r2SCAN + SOC + Boltzmann transport gives Nb (Im-3m, No. 229) (remark: the phonons aren't converged) an intrinsic (phonon-limited) resistivity ρ at 295 K of 19.5 μΩ·cm and an intrinsic (phonon-limited) resistivity ρ at 373 K of 24.9 μΩ·cm.